First-principles data

crystal; system; theory; remark; Ga 1s binding energy shift in the initial-state approximation, relative to the Ga mean in the pristine film [eV]; change in the atom's initial-state Ga 1s binding energy on introducing the defect [eV]
amorphous Ga-Zn oxide (Ga:Zn = 1:1); "Ga atom (with a share of the trapped electrons; neighbours O at 1.87, 1.89 and 2.07 Å; nearest metal Ga at 2.54 Å; 4.54 Å from the defect) at interstitial H (charge -1; as a hydroxyl; nearest metals Ga at 2.4 Å, Ga at 2.6 Å, Zn at 2.7 Å, Ga at 2.8 Å and Ga at 2.8 Å)"; DFT-r2SCAN; "not checked against measurements; a learned potential made the glass; metals trap two of the electrons; without the cell's charged background, about 0.2 eV higher per unit of positive charge; with the core hole its sign may differ"; 0.07; -0.27
a-GaZnO (Ga:Zn = 1:2); "Ga atom (bonded to 4 O; 3.45 Å from the defect) at an O vacancy holding two H (charge +2; as one H on metal and a hydroxyl; the missing O was bonded to 1 Ga and 3 Zn; nearest metals Ga at 1.7 Å, Zn at 2.1 Å, Zn at 2.3 Å, Zn at 2.9 Å and Ga at 3.4 Å)"; DFT-r2SCAN; "not checked against measurements; a learned potential made the glass; without the cell's charged background, about 0.2 eV higher per unit of positive charge; with the core hole its sign may differ"; -0.03; 0.16
a-Ga2O3; "Ga atom (bonded to 6 O; 3.90 Å from the defect) at an O vacancy (charge +2; the missing O was bonded to 3 Ga; nearest metals Ga at 2.1 Å, Ga at 2.2 Å, Ga at 3.0 Å, Ga at 3.1 Å and Ga at 3.3 Å)"; DFT-r2SCAN; "not checked against measurements; a learned potential made the glass; without the cell's charged background, about 0.2 eV higher per unit of positive charge; with the core hole its sign may differ"; -0.15; 0.20
amorphous In-Ga-Zn oxide (In:Ga:Zn = 1:2:1); "Ga atom (bonded to 4 O; 3.91 Å from the defect) at an O vacancy (charge +2; the missing O was bonded to 1 In, 1 Ga and 1 Zn; nearest metals In at 2.1 Å, Zn at 2.3 Å, Ga at 2.6 Å, Ga at 3.7 Å and Ga at 3.9 Å)"; DFT-r2SCAN; "not checked against measurements; a learned potential made the glass; without the cell's charged background, about 0.2 eV higher per unit of positive charge; with the core hole its sign may differ"; -0.33; 0.17
a-InGaO (In:Ga = 1:2); "Ga atom (bonded to 5 O; 2.87 Å from the defect) at an O vacancy holding one H (charge +1; as H on metal; the missing O was bonded to 3 Ga; nearest metals Ga at 1.9 Å, Ga at 2.3 Å, Ga at 2.7 Å, Ga at 2.9 Å and Ga at 2.9 Å)"; DFT-r2SCAN; "not checked against measurements; a learned potential made the glass; without the cell's charged background, about 0.2 eV higher per unit of positive charge; with the core hole its sign may differ"; 0.28; -0.01
a-InGaO (In:Ga = 1:5); "Ga atom (bonded to 5 O; 3.66 Å from the defect) at an O vacancy holding one H (charge -1; as H on metal; the missing O was bonded to 1 In and 2 Ga; nearest metals Ga at 1.6 Å, Ga at 2.0 Å, In at 2.2 Å, Ga at 3.3 Å and Ga at 3.3 Å)"; DFT-r2SCAN; "not checked against measurements; a learned potential made the glass; metals trap two of the electrons, and in HSE06 such forms are almost never as stable as charge +1; without the cell's charged background, about 0.2 eV higher per unit of positive charge; with the core hole its sign may differ"; -0.09; 0.16
a-InGaZnO4 (cooling rate 3 K/ps); "Ga atom (bonded to 5 O; 1.63 Å from the defect) at an O vacancy (charge +2; the missing O was bonded to 3 Ga; nearest metals Ga at 1.6 Å, Ga at 2.1 Å, Ga at 2.7 Å, Ga at 2.7 Å and In at 3.2 Å)"; DFT-r2SCAN; "not checked against measurements; a learned potential made the glass; includes a lasting rearrangement of the glass; without the cell's charged background, about 0.2 eV higher per unit of positive charge; with the core hole its sign may differ"; 0.46; 0.14
a-InGaZnO (In:Ga:Zn = 2:3:1); "Ga atom (bonded to 6 O; 3.29 Å from the defect) at an O vacancy (charge +2; the missing O was bonded to 2 In and 2 Zn; nearest metals In at 1.8 Å, Zn at 2.0 Å, Zn at 2.3 Å, In at 3.0 Å and Ga at 3.3 Å)"; DFT-r2SCAN; "not checked against measurements; a learned potential made the glass; without the cell's charged background, about 0.2 eV higher per unit of positive charge; with the core hole its sign may differ"; 0.05; 0.20
a-InGaZnO (In:Ga:Zn = 3:2:1); "Ga atom (bonded to 4 O; 2.64 Å from the defect) at an O vacancy holding two H (charge +2; as one H on metal and a hydroxyl; the missing O was bonded to 2 In and 2 Ga; nearest metals Ga at 1.7 Å, In at 2.3 Å, In at 2.4 Å, Ga at 2.6 Å and In at 3.5 Å)"; DFT-r2SCAN; "not checked against measurements; a learned potential made the glass; without the cell's charged background, about 0.2 eV higher per unit of positive charge; with the core hole its sign may differ"; 0.71; 0.59
a-GaZnO (Ga:Zn = 2:1); "Ga atom (bonded to 4 O; 2.48 Å from the defect) at interstitial H (charge +1; as a hydroxyl; nearest metals Ga at 2.4 Å, Zn at 2.5 Å, Ga at 2.5 Å, Ga at 2.6 Å and Zn at 3.3 Å)"; DFT-r2SCAN; "not checked against measurements; a learned potential made the glass; without the cell's charged background, about 0.2 eV higher per unit of positive charge; with the core hole its sign may differ"; 0.14; 0.21